Simulation summary

compound, space group, case, functional, ΔE_S* (HSE06+D4) [eV]
Ga1 N3 Sr3, "P63/m, no. 176", (0001) surface, the study of adsorption in HSE06+D4 (starting from r2SCAN+rVV10's structures), -1.20
Bi10 Cu11 S23 Sb2, "Pm, no. 6", (001) surface, the study of adsorption in HSE06+D4 (starting from r2SCAN's structures), -0.56
Sr3AlN3, P63/m, (0001) surface, the study of adsorption in HSE06+D4 (starting from r2SCAN+rVV10's structures), -1.33